* Mg2Pd8Zn (P4/mmm): r2SCAN absolute value of the nuclear quadrupole coupling constant of zinc 4.99 MHz, highest Zn NQR frequency 1.50 MHz
* LiKSeCl6 (No. 149): r²SCAN+rVV10 absolute value of the nuclear quadrupole coupling constant of chlorine 43.0 MHz, highest Cl NQR frequency 21.5 MHz
* PdCoGe4 (No. 166): r2SCAN absolute value of the nuclear quadrupole coupling constant of palladium 9.23 MHz, highest Pd NQR frequency 2.77 MHz
* Tb2Cu2In (P4/mbm): r2SCAN absolute value of the nuclear quadrupole coupling constant of indium 185 MHz, highest In NQR frequency 30.8 MHz
* VMgTeO6 (No. 163): r2SCAN absolute value of the nuclear quadrupole coupling constant of oxygen 6.60 MHz, highest O NQR frequency 1.80 MHz
* LiCaMnF6 (C2/c): r²SCAN+U absolute value of the nuclear quadrupole coupling constant of calcium 2.21 MHz, highest Ca NQR frequency 0.463 MHz, V_zz at the Mn nucleus 10.9 ×10²¹ V/m², quadrupole asymmetry parameter for manganese 0.00, absolute value of the nuclear quadrupole coupling constant of manganese 87.0 MHz, highest Mn NQR frequency 26.1 MHz
* V3Nb2Si (No. 194): r2SCAN absolute value of the nuclear quadrupole coupling constant of vanadium 1.13 MHz, highest V NQR frequency 0.239 MHz, V_zz at the Si nucleus -2.42 ×10²¹ V/m², quadrupole asymmetry parameter for silicon 0.00
* SrCuAlGe2 (I-4m2): r2SCAN absolute value of the nuclear quadrupole coupling constant of copper 7.98 MHz, highest Cu NQR frequency 3.99 MHz, V_zz at the Al nucleus -0.99 ×10²¹ V/m², quadrupole asymmetry parameter for aluminum 0.00, absolute value of the nuclear quadrupole coupling constant of aluminum 3.50 MHz, highest Al NQR frequency 1.05 MHz
* GaPd14Mg (No. 123): r2SCAN absolute value of the nuclear quadrupole coupling constant of gallium 4.18 MHz, highest Ga NQR frequency 2.09 MHz
* Cu3SrBa2F14 (No. 15): r2SCAN absolute value of the nuclear quadrupole coupling constant of strontium 26.4 MHz, highest Sr NQR frequency 4.26 MHz
* Pd2CaAsP (No. 107): r2SCAN absolute value of the nuclear quadrupole coupling constant of arsenic 95.5 MHz, highest As NQR frequency 47.7 MHz, V_zz at the P nucleus 4.48 ×10²¹ V/m², quadrupole asymmetry parameter for phosphorus 0.00
* fairfieldite (Ca2Mn(PO4)2·2H2O): r²SCAN+U absolute value of the nuclear quadrupole coupling constant of manganese 20.5 MHz, highest Mn NQR frequency 5.46 MHz, V_zz at the P nucleus -1.69 ×10²¹ V/m², quadrupole asymmetry parameter for phosphorus 0.64
* KTlTeO3 (P-3): r2SCAN absolute value of the nuclear quadrupole coupling constant of oxygen 6.31 MHz, highest O NQR frequency 1.89 MHz
* Al2CuTi3N (No. 227): r2SCAN absolute value of the nuclear quadrupole coupling constant of copper 3.95 MHz, highest Cu NQR frequency 1.98 MHz, V_zz at the Al nucleus -0.56 ×10²¹ V/m², quadrupole asymmetry parameter for aluminum 0.00, absolute value of the nuclear quadrupole coupling constant of aluminum 1.97 MHz, highest Al NQR frequency 0.592 MHz
* CaMnPtGe2 (I-4m2): r2SCAN absolute value of the nuclear quadrupole coupling constant of manganese 4.86 MHz, highest Mn NQR frequency 1.29 MHz, V_zz at the Ge nucleus -8.70 ×10²¹ V/m², quadrupole asymmetry parameter for germanium 0.16, absolute value of the nuclear quadrupole coupling constant of germanium 41.3 MHz, highest Ge NQR frequency 6.86 MHz
* RuNi3La2 (No. 166): r2SCAN absolute value of the nuclear quadrupole coupling constant of nickel 13.2 MHz, highest Ni NQR frequency 6.71 MHz, V_zz at the Ru nucleus -10.1 ×10²¹ V/m², quadrupole asymmetry parameter for ruthenium 0.00, absolute value of the nuclear quadrupole coupling constant of ruthenium 113 MHz, highest Ru NQR frequency 33.8 MHz
* ZnCs2SiS4 (No. 70): r²SCAN+rVV10 absolute value of the nuclear quadrupole coupling constant of zinc 5.61 MHz, highest Zn NQR frequency 1.67 MHz, V_zz at the Si nucleus -0.044 ×10²¹ V/m², quadrupole asymmetry parameter for silicon 0.23, V_zz at the S nucleus 9.11 ×10²¹ V/m², quadrupole asymmetry parameter for sulfur 0.85
* C16H17ClN4OS (No. 2): r²SCAN+rVV10 absolute value of the nuclear quadrupole coupling constant of sulfur 39.2 MHz, highest S NQR frequency 21.6 MHz, V_zz at the Cl nucleus 34.7 ×10²¹ V/m², quadrupole asymmetry parameter for chlorine 0.14, absolute value of the nuclear quadrupole coupling constant of chlorine 68.6 MHz, highest Cl NQR frequency 34.4 MHz
* Co2AsTe2 (No. 194): r²SCAN+rVV10 absolute value of the nuclear quadrupole coupling constant of arsenic 75.1 MHz, highest As NQR frequency 37.5 MHz, V_zz at the Te nucleus -9.81 ×10²¹ V/m², quadrupole asymmetry parameter for tellurium 0.00
* Sn2GaMg4 (No. 139): r2SCAN absolute value of the nuclear quadrupole coupling constant of gallium 41.5 MHz, highest Ga NQR frequency 20.7 MHz, V_zz at the Sn nucleus -14.6 ×10²¹ V/m², quadrupole asymmetry parameter for tin 0.14
* AuKRbSb (No. 40): r²SCAN+rVV10 absolute value of the nuclear quadrupole coupling constant of potassium 0.853 MHz, highest K NQR frequency 0.445 MHz, V_zz at the Sb nucleus -14.1 ×10²¹ V/m², quadrupole asymmetry parameter for antimony 0.02, absolute value of the nuclear quadrupole coupling constant of antimony 185 MHz, highest Sb NQR frequency 55.4 MHz
* CuIrLa2 (No. 123): r2SCAN absolute value of the nuclear quadrupole coupling constant of copper 2.72 MHz, highest Cu NQR frequency 1.36 MHz
* CuInF5 (C2/c): r²SCAN+U absolute value of the nuclear quadrupole coupling constant of indium 80.3 MHz, highest In NQR frequency 12.8 MHz
* Bi2Tl6Cs (No. 123): r²SCAN+rVV10 absolute value of the nuclear quadrupole coupling constant of bismuth 433 MHz, highest Bi NQR frequency 72.2 MHz
* BiAc2LiS5 (No. 36): r2SCAN absolute value of the nuclear quadrupole coupling constant of bismuth 166 MHz, highest Bi NQR frequency 27.5 MHz
* LaRbSe4 (No. 125): r²SCAN+rVV10 absolute value of the nuclear quadrupole coupling constant of lanthanum 8.61 MHz, highest La NQR frequency 1.85 MHz, V_zz at the Se nucleus 55.6 ×10²¹ V/m², quadrupole asymmetry parameter for selenium 0.06
* HfTiCu4 (Cmmm): r2SCAN absolute value of the nuclear quadrupole coupling constant of titanium 20.7 MHz, highest Ti NQR frequency 4.43 MHz
* CrGaF3 (No. 2): r²SCAN+U+rVV10 absolute value of the nuclear quadrupole coupling constant of chromium 7.75 MHz, highest Cr NQR frequency 3.95 MHz
* Co2Zr5Ge (No. 140): r2SCAN absolute value of the nuclear quadrupole coupling constant of germanium 24.6 MHz, highest Ge NQR frequency 4.10 MHz
* CoPtSbO6 (P-31c): r²SCAN+U absolute value of the nuclear quadrupole coupling constant of antimony 99.9 MHz, highest Sb NQR frequency 30.0 MHz, V_zz at the O nucleus -10.8 ×10²¹ V/m², quadrupole asymmetry parameter for oxygen 0.53, absolute value of the nuclear quadrupole coupling constant of oxygen 6.67 MHz, highest O NQR frequency 1.91 MHz
* ReCs2Cl5F (No. 107): r²SCAN+rVV10 absolute value of the nuclear quadrupole coupling constant of rhenium 407 MHz, highest Re NQR frequency 122 MHz, V_zz at the F nucleus 11.3 ×10²¹ V/m², quadrupole asymmetry parameter for fluorine 0.00
* In2AgRh2Mg5 (No. 127): r2SCAN absolute value of the nuclear quadrupole coupling constant of indium 344 MHz, highest In NQR frequency 57.1 MHz